Calculated properties

gaseous La(allyl)3⁻, doublet, anion of: tris(allyl)lanthanum | ωB97X-D3(BJ) | min. La-C distance (centre to ligand): 2.731 angstrom | max. central atom-ligand distance d(La-C): 2.815 angstrom | smallest allyl-La-allyl angle: 118 degrees | largest allyl-La-allyl angle: 122 degrees